Calculated properties

amorphous TiO2 with 4.1 OH per nm², MoCl5 adsorbed on a full inhibitor layer of ethanol (bound by EtOH + OH* → C2H5O* + H2O; 4.1 per nm²), less one molecule per cell,, 1.46 nm² cell
functional: r2SCAN+rVV10
remark: not checked against measurements; one patch of a glass that a learned potential made
molecular adsorption energy (negative if bound): -1.53 eV